Computed values

Calculations on ZnS in R3m (+3% shear strain between [11-20] and [0001]) with DFT (PBE) yield a mean distance to the nearest neighbour of 2.352 Å, a shortest distance from S to its first shell of neighbours of 2.351 Å and a longest distance from S to its first shell of neighbours of 2.365 Å.
Calculations on ordered ZrS1.25Te0.75 in Pm with PBE+D3(BJ) yield a density of 5.078 g/cm³, a mean distance to the nearest neighbour of 2.629 Å, a lattice constant a of 6.439 Å, a lattice constant b of 3.713 Å, a lattice constant c of 12.43 Å and a β of the conventional cell of 92.02 °.
With r2SCAN meta-GGA, we obtain for alpha-MoSi2 in I4/mmm (+1.5% biaxial strain in the (110) plane) a density of states within about 0.2 eV of the Fermi level of 0.075 states/eV per atom.
Calculations on cubic Cs3AlF6 in Fm-3m (-1% uniaxial strain along [111]) with DFT (PBEsol) yield a static permittivity of 12.
With Buckingham (force field), we obtain for TiO2 in Pnma (-1% biaxial strain in the (010) plane) (remark: doubtful: it relaxed to a cell whose proportions differ from the given one's by over 8%) an energy relative to the unstrained cell of 0.719 meV/atom and a mean in-plane stress, positive in tension of -0.780 GPa.
Calculations on TiTaC2 in P4/mmm (+1% uniaxial strain along [100]) with DFT (PBEsol) yield a volume of 11 Å³/atom.
Calculations on ordered VS0.75Se0.75Te0.5 in Pm with PBE+D3(BJ) yield a mean distance from the V site to its 6 nearest neighbours of 2.482 Å.
Calculations on Ru5Rh3 in Im-3m (on the lattice of Ru5Ni3) with DFT (PBEsol) yield a density of states within about 0.2 eV of the Fermi level of 1.760 states/eV per atom, a spin polarisation near the Fermi level of -2.70 % and a largest spin moment on one atom of 0.179 μB.
Calculations on W2MoReS8 in P3m1 with r2SCAN+rVV10 yield a density of states within about 0.4 eV of the Fermi level of 0.237 states/eV per atom.
With PBE+D3(BJ), we obtain for ordered LaCl1.5I1.5 in Amm2 (-0.75% uniaxial strain along [100]) (remark: without LO-TO splitting) a top optical phonon of 212 cm-1.
With MACE-MPA-0 (machine-learned potential), we obtain for ordered YGa0.5Al1.5N3 in Cm a shear modulus (Hill average) of 57.60 GPa, a Young's modulus (Hill average) of 152.6 GPa, a Poisson's ratio (Hill average) of 0.324, a longitudinal speed of sound in a polycrystal of 7.131 km/s, a transverse speed of sound in a polycrystal of 3.636 km/s and an elastic Debye temperature of 514.5 K.
Calculations on ordered Sn0.25Si0.75O2 in P3m1 with DFT (PBEsol) yield a density of 2.349 g/cm³, a mean distance to the nearest neighbour of 1.632 Å, a lattice constant a of 5.434 Å, a lattice constant c of 9.149 Å and a mean distance from the Sn site to its 4 nearest neighbours of 1.882 Å.
Calculations on ordered Hf0.75Ti0.25N in Cmmm with DFT (PBEsol) yield a density of states within about 0.2 eV of the Fermi level of 0.373 states/eV per atom, a shear modulus (Hill average) of 172.0 GPa, a Young's modulus (Hill average) of 428.2 GPa, a Poisson's ratio (Hill average) of 0.245, a longitudinal speed of sound in a polycrystal of 6.480 km/s and a transverse speed of sound in a polycrystal of 3.766 km/s.
Calculations on Be3ZnS3Se in R3m with DFT (PBEsol) yield a lattice constant a of 3.556 Å, a lattice constant c of 35.26 Å, a density of 3.452 g/cm³ and a mean distance to the nearest neighbour of 2.146 Å.
With r2SCAN meta-GGA, we obtain for KBaI3 in P4/mbm a mean electron mass of 0.40 m_e.
Calculations on Hf2WNb2N5 in Immm with DFT (PBEsol) yield a density of states within about 0.2 eV of the Fermi level of 0.404 states/eV per atom.